{"compound": "reactant-side complex (gas-phase ligand exchange, Ti(CH3)Cl3 + BH3 → TiH(CH3)Cl2 + BH2Cl)", "system": "singlet state", "method": "ωB97X-D3(BJ)", "S_rel (298 K, 1 bar, separated reactants as zero) [J/(mol K)]": -162.1, "r(Ti–B) for the extra bond linking the two reactants [Å]": 2.15, "MBO(Ti–B) for the additional bond between reactants 1 and 2": 0.63, "r(Ti–H) for the extra bond linking the two reactants [Å]": 1.89, "MBO(Ti–H) for the additional bond between reactants 1 and 2": 0.33, "r(C–B) for the extra bond linking the two reactants [Å]": 1.63}
{"compound": "Ti vacancy on Al/Ti-terminated L10 TiAl(110)", "system": "non-reconstructed surface", "method": "PBEsol", "remark": "the same calculation in r2SCAN missed its lab check on pure metals' adatoms; uses lower magnetic states in which it wasn't relaxed", "migration energy barrier in the [1-10] direction [eV]": 1.94, "ΔE_f + ΔE_m for diffusive transport along [1-10], stoichiometric crystal at 300 °C [eV]": 3.07, "migration energy E_m for motion across [1-10] [eV]": 1.85, "diffusion activation energy Q = E_f + E_m across [1-10], stoichiometric crystal at 300 °C [eV]": 2.98}
{"compound": "zincblende Al0.67Sc0.33N with 12.5% La cation substitution", "system": "zero stress, one Al26Sc16La6N48 special quasirandom structure (SQS)", "method": "r2SCAN+rVV10", "effective CN of N": 3.5, "mean bond length around N [Å]": 1.987}
{"compound": "Pca2₁ Hf0.5Zr0.5O2 with 3.12% Mg on cation sites, compensated by vacancies on 1.56% of O sites", "system": "+2% biaxially strained (001) film, disorder represented by a single Zr16Hf15MgO63 SQS, concerted polarization flip, polar and spacer layers exchanging roles", "method": "r2SCAN+rVV10", "mean anion–cation relative displacement [Å]": 0.500, "effective charge per anion over the polarization reversal path [e]": -1.88}
{"compound": "rutile TiO2 with 2 Ti replaced by Er and 1 oxygen vacancy in a supercell of 16 formula units", "system": "space group P1, lowest-energy configuration sampled, fully relaxed at zero pressure, a ≤ b in the parent rutile frame", "method": "PBEsol on r2SCAN+rVV10 geometries", "remark": "not checked against measurements; the rutile cell can't hold a distortion that may lower it", "average oxygen Born charge along a [e]": -2.81, "average Z*_bb(O) [e]": -2.80, "mean oxygen Born dynamical charge along c [e]": -3.34}
{"compound": "amorphous oxide with a metal composition of In:Ga:Zn = 1:1:4", "system": "Zn atom (bonded to 3 O; 3.81 Å from the defect) at an O vacancy (charge 0; the missing O was bonded to 1 In, 1 Ga and 1 Zn; nearest metals Ga at 1.4 Å, In at 1.8 Å, Zn at 2.5 Å, In at 3.5 Å and In at 3.5 Å)", "method": "LAK on r2SCAN geometries", "remark": "such values missed their lab check; a learned potential made the glass", "C_Q(⁶⁷Zn) [MHz]": 54.8}
{"compound": "clean ruthenium (0001) surface", "system": "reaction Ru(chd)(CO)3 → Ru(chd)(CO)3* (between the inhibitors; Ru(chd)(CO)3 = tricarbonyl(1,3-cyclohexadiene)ruthenium) at a full inhibitor layer of trimethoxy(propyl)silane (bound by Si(nPr)(OMe)3 → SiC6H15O3* + ½ H2; 1.9 per nm²), 1.57 nm² periodic slab, gas held at 10 Pa", "method": "transition-state theory on optB88-vdW//r2SCAN+rVV10", "remark": "not checked against measurements; from a constrained structure, not a true saddle; the inhibitors move aside, over an unknown barrier; the top may be a constrained point on the way into the layer; with estimated vibrations", "base-10 logarithm of the per-site net rate in s⁻¹ at 150 °C, assuming no competing reactions": -10.4, "base-10 logarithm of the per-site net rate in s⁻¹ at 250 °C, assuming no competing reactions": -8.8, "base-10 logarithm of the per-site net rate in s⁻¹ at 350 °C, assuming no competing reactions": -7.7}
{"compound": "InGaZnO4 (amorphous, low density, 5.24 g/cm³)", "system": "In atom (with a share of the trapped electrons; neighbours O at 2.13, 2.14 and 2.15 Å; nearest metal Ga at 2.64 Å; 2.62 Å from the defect) at interstitial H (charge -1; as a hydroxyl; nearest metals Zn at 2.5 Å, Ga at 2.5 Å, In at 2.6 Å, In at 2.7 Å and Zn at 3.0 Å)", "method": "r2SCAN", "remark": "such values missed their lab check, which had only other elements; a learned potential made the glass; metals trap two of the electrons, and in HSE06 such forms are almost never as stable as charge +1; includes a lasting rearrangement of the glass; the sign means little, as η is near 1", "C_Q(¹¹⁵In) [MHz]": 253, "EFG asymmetry parameter η": 0.95}
{"compound": "[Co(H3SiO4)2(H2O)4] in aqueous solution", "system": "octahedral, quartet, ligand bound by 2 O, protonated at O ×6; ligand, in any protonation state: silicate", "method": "B3LYP-D4/C-PCM with 12 explicit outer waters", "avg. d(Co–O_ligand) [Å]": 2.081, "average cobalt–water bond length [Å]": 2.187, "number of H-bonds donated by the solute to the outer waters": 10, "count of accepted hydrogen bonds from outer-sphere water": 7}
{"compound": "first transition state in the aqueous cleavage of the Si-O bond of Si(OH)2F-OSiH3 (a cluster model of SiO2) by water (helped by F⁻)", "system": "3 further explicit waters, etchant at 1 mol/L, associative path; at this point: Si-O forms", "method": "ωB97M-V/SMD//B3LYP-D4", "Si–O(leaving group) Wiberg bond index": 0.68, "net atomic charge of the silicon centre from intrinsic atomic orbitals [e]": 1.94, "IAO charge q(O) of the leaving atom [e]": -1.03, "Wiberg bond index of the forming Si–O bond": 0.23}
{"compound": "Si0.5Ge0.5(100)-2×1 surface with one hydrogen atom bonded to each end of every dimer", "system": "reaction Ge-H* + SiMe3(NMe2) → Ge-SiMe3* + HNMe2 (SiMe3(NMe2) = (dimethylamino)trimethylsilane), A = 1.22 nm² per cell", "method": "HSE06-D3(BJ)//r2SCAN+rVV10", "remark": "r2SCAN+rVV10 missed its lab check on barriers; one random arrangement of the alloy", "transition-state energy relative to the adsorbed state [eV]": 0.84, "energy of the transition state with respect to the separated reactants [eV]": 0.25}
{"compound": "amorphous Si3N4 with 4.3 NH2 and 4.3 NH per nm²", "system": "reaction N-H* + Ru(EtCp)2 → N-Ru(EtCp)* + EtCpH (Ru(EtCp)2 = bis(ethylcyclopentadienyl)ruthenium) at a full inhibitor layer of butanoic acid (bound by nPrCOOH + NH2* → C4H7O2* + NH3; 4.3 per nm²), less one molecule per cell,, 1.16 nm² cell", "method": "r2SCAN+rVV10", "remark": "an unconfirmed saddle; one patch of a glass that a learned potential made; the slab has a lower form", "Bader charge on the reacting N atom in the transition state [e]": -1.66, "Bader charge on the reacting H atom in the transition state [e]": 0.31, "Bader charge on the reacting Ru atom in the transition state [e]": 0.85, "Bader charge on the reacting C atom in the transition state [e]": -0.26}